DFT results

lead lanthanum niobium oxide (Pb2LaNbO6) (C2/m), biaxial ε∥ = +1%, (010) plane / HSE06@PBE / computed bandgap energy 3.1 eV
B2Te5 (I4/m) / PBE0 / computed bandgap energy 1.8 eV